Calculated properties

Ga2BP3 in I-4m2 | GGA-PBEsol | transverse sound velocity vt of the polycrystalline aggregate 4.145 km s⁻¹ | elastic Debye temperature θD 532.3 K